monoclinic ZrO2 in P21/c, complex formed by a N-on-O substitution and a Ga-on-Zr substitution, charge -1, spin 1/2, on the O site with 3 Zr at a mean 2.09 Å, about C1 symmetry, nucleus: Zr with 6 O at 2.04 to 2.27 Å and 1 N at 2.20 Å, 2.2 Å from the atom with the most spin by hybrid DFT (HSE06) (remark: this charge is never the stable one; the isotropic part is numerically unsure by about 3 MHz; the isotropic part lacks core polarization) → zirconium-91 principal hyperfine coupling (smallest in magnitude) 13.2 MHz, ⁹¹Zr principal hyperfine coupling constant of intermediate magnitude 15.8 MHz, zirconium-91 principal hyperfine coupling (largest in magnitude) 17.1 MHz